Task: estimate the PBEsol on HSE06 geometries result for a Mg–Fe defect pair (Mg_Ga–Fe_Ga) in hexagonal gallium mononitride (charge 0, spin 2, about Cs symmetry, nucleus: Mg with 4 N at 2.02 to 2.14 Å, part of the defect, 3.15 Å from the atom with the most spin) (remark: the isotropic part lacks core polarization).
Answer: ²⁵Mg isotropic hyperfine coupling constant -0.49 MHz and axial component b of the ²⁵Mg hyperfine tensor (A_∥ = A_iso + 2b) -0.13 MHz

Task: estimate the r2SCAN result for an O atom (bonded to 2 Ga and 2 Zn; 3.24 Å from the defect) at an O vacancy holding two H (charge +2; as one H on metal and a hydroxyl; the missing O was bonded to 3 In and 1 Zn; nearest metals Zn at 1.9 Å, In at 2.1 Å, In at 2.2 Å, Ga at 3.7 Å and In at 3.8 Å) in amorphous oxide with a metal composition of In:Ga:Zn = 2:1:2 (remark: not checked against measurements; a learned potential made the glass; without the cell's charged background, about 0.2 eV higher per unit of positive charge; with the core hole its sign may differ).
Answer: initial-state contribution to the O 1s binding energy shift from the average over O atoms in the defect-free film -0.10 eV and initial-state O 1s core-level shift (CLS) from the same atom's binding energy in the pristine structure 0.30 eV

Task: estimate the PBEsol on r2SCAN geometries result for a Co atom occupying an Ir lattice site (Co_Ir) in iridium(IV) oxide (P4_2/mnm) (remark: not checked against measurements).
Answer: solution energy of Co relative to bulk Co and bulk Ir -0.36 eV

Task: estimate the HSE06 on r2SCAN geometries result for an O atom (bonded to 2 In and 2 Zn; 3.06 Å from the defect) at an O vacancy (charge +2; the missing O was bonded to 4 Zn; nearest metals Zn at 1.9 Å, Zn at 2.1 Å, Zn at 2.4 Å, Zn at 2.9 Å and Zn at 2.9 Å) in amorphous In-Zn oxide (In:Zn = 1:3) (remark: such values missed their lab check; a learned potential made the glass).
Answer: ¹⁷O quadrupolar coupling constant C_Q -1.33 MHz

Q: What does RPBE + transition-state theory with a kT/h prefactor give for a Si dangling bond backed by two O and one Si near the SiO2/Si(111) interface (1.4 Å into the amorphous SiO2 from interface 1, total charge 0, reaction: Si-H + HF → Si-F + H2) (remark: one path at one site in one model; not checked against measurements)?
A: The log10 of the ZPE-corrected forward rate constant in s⁻¹ at 125 °C is 2.2 and the log10 of the ZPE-corrected forward rate constant in s⁻¹ at 400 °C is 6.8.

Q: What does r2SCAN+rVV10 on rescaled rev-vdW-DF2 geometries give for the Pd_Si defect 0.6 Å beneath the Co/Si-terminated (100) surface of CoSi (remark: the same calculation in rev-vdW-DF2 missed its lab check on pure metals; the slab may have a lower magnetic state; the clean slab may be magnetic)?
A: The substitutional energy of Pd at the Si site (μ_Pd and μ_Si from the pure solids) is 1.87 eV.

Task: estimate the DD-RSH-CAM result for a Gd atom occupying an Al lattice site (Gd_Al) in rhombohedral lanthanum aluminium oxide (remark: a charge may not be stable; a further charge may be stable).
Answer: upper limit of the stable charge-state range 1 e

Task: estimate the PBEsol on r2SCAN+rVV10 geometries result for a free-standing (112) film of 10 cation layers cut from tetragonal (P42/nmc) HfO2 (indexed on a 3.6 × 3.6 × 5.2 Å cell, bare) (remark: not checked against measurements; it may have no barrier to the lower form; only metastable).
Answer: surface energy (mean of both faces) 1.62 J/m² and energy difference E − E_m (m: bulk monoclinic P21/c phase) 502.9 meV per cation

Task: estimate the r2SCAN on r2SCAN+rVV10 geometries result for a surface Co atom (bonded to 9 Co, and to W of the adsorbate; 0.1 Å below the adsorbate-free surface's top heavy atom) beside intact adsorbed WCl5 on adsorbate-free Co(0001) (adsorbate coverage of 1.19 per nm²).
Answer: ground-state QTAIM charge of Co -0.09 e, q_Bader(Co) with the core hole (hole charge included) -0.16 e, ground-state local spin moment of Co 1.57 μB and Co local spin moment in the core-ionized state 0.27 μB

Q: What does r2SCAN with HSE06 band edges give for a Co atom occupying a Sn lattice site (Co_Sn) in ordered inverse spinel dizinc stannate (P4_122) (remark: such peaks were too low in GaN; this method missed its lab check on levels)?
A: The luminescence peak if a centre of charge -1 captures a hole radiatively is 1.41 eV.

Q: What does PBEsol ΔSCF on r2SCAN+rVV10 geometries give for a C atom (in C4H12NSi; bonded to 3 H and Si; one of 2 alike) of reacted SiMe2(NMe2)2 (split into C4H12NSi (on Ga and O) and C2H6N (on Ga)) on clean β-Ga2O3(010) slab (adsorbate coverage of 0.73 per nm²) (remark: its lab check passed, but had no case like this; the surface is metastable, as it has a lower form; other products may be lower)?
A: The C 1s BE (vs. E_vac of the adsorbate-free surface, one-point calibration to experiment) is 290.45 eV.

Q: What does ωB97M-V/SMD//B3LYP-D4 give for the aqueous cleavage of the Sn-O bond of SnF3-OSn(OH)3 (a cluster model of SnO2) by HF with H3O⁺ (3 further explicit waters, etchant at 1 mol/L, its parts already together, a path on which the metal first binds the new group) (remark: this method missed its lab check; the metal has fewer neighbors than in many solids, so may react far more easily than its film; the metal may hold too few waters; ωB97M-V's barriers on metals are below measured ones; forms with a further bridge, which can be much lower, were left out)?
A: The electronic part (gas phase) of the Gibbs activation barrier at 25 °C is -1.5 kJ mol⁻¹, the continuum solvation component of the Gibbs free energy barrier at 25 °C is 70.7 kJ mol⁻¹, the vibrational zero-point term in the activation Gibbs energy at T = 25 °C is -6.2 kJ mol⁻¹, the thermal enthalpy correction to ΔG‡ (excluding ZPE) at 25 °C is 1.8 kJ mol⁻¹ and the ΔG‡ − ΔH‡ at 25 °C (entropic term, −TΔS‡) is -4.6 kJ mol⁻¹.